Computed values

## clean bixbyite In₂O₃(111) surface, Cl atom (bonded to 2 In of the surface) of reacted SiCl4 (split into Cl3Si (on O) and Cl (on In)), adsorbed at an areal density of 0.56/nm²
r2SCAN+rVV10 results
remark: other products may be lower
smallest r(Cl–In) to a substrate atom: 2.67 angstrom
longest Cl–In(surf) bond length: 2.70 angstrom
Δz above the uppermost heavy atom of the adsorbate-free surface: 0.9 angstrom